DFT results

DFT-LDA predicts that cubic FeVSb (space group F-43m, No. 216) (at 4 GPa) has a volume of 15 Å³/atom.
PET-MAD-S 1.6 (machine-learned potential) gives beta-Sn (space group I41/amd) (at 4.5 GPa) a lowest optical phonon at the zone centre (negative if imaginary) of 39.61 cm⁻¹.
HSE06@PBE predicts that InAl2P2As (space group I-4m2) has a theoretical band gap of 2.2 eV.
r2SCAN meta-GGA gives tetragonal NbTaTiC3 (space group I4mm, No. 107) a volume of 11 Å³/atom.